Calculated properties

Crystal  Case  Theory  Remark  CBM depth below vacuum [eV]
NaBiCl4  sheet, +2% biaxial strain in its plane  PBEsol+D3  -  4.8
ordered SnSe0.25S1.75  two-dimensional structure  GGA-PBE  doubtful  5.2
HfS2  sheet  GGA-PBE  -  5.1
Nb2MoS6  sheet  GGA-PBEsol  -  5.9
BiSbTe3  two-dimensional structure, in-plane strain: +6%, biaxial  PBE+D3  doubtful  4.5
BiSbS3  two-dimensional structure, uniaxial ΔL/L_0 = -0.75% along the in-plane direction orthogonal to a shortest lattice vector  HSE06@PBE  doubtful  4.9
CdGeCl6  two-dimensional structure  HSE06@PBE  -  4.6
MoS2  sheet, +3% uniaxial strain along a shortest lattice vector, other dimensions held  PW91  doubtful: the k-points may have missed a band edge, or a crossing of bands  4.6
Sb2SeTe2  two-dimensional structure, in-plane strain: +1.2%, biaxial  GGA-PBEsol  doubtful  4.3
HfZrS4  sheet, +1% biaxial strain in its plane  GGA-PBEsol  -  5.3
Pt3SeS5  two-dimensional structure, in-plane strain: +0.75%, biaxial  GGA-PBE  doubtful  4.7
ordered W0.5Mo0.5S2  two-dimensional structure  PW91  -  4.1
GeSb2Te4  two-dimensional structure, in-plane strain: +1%, biaxial  rSCAN  doubtful  4.4
GeSb2Se4  two-dimensional structure  HSE06@PBE  doubtful  4.6
CuAlI4  two-dimensional structure, in-plane strain: +1%, biaxial  PW91  -  4.3
InI  two-dimensional structure, in-plane strain: +0.8%, biaxial  HSEsol  -  2.6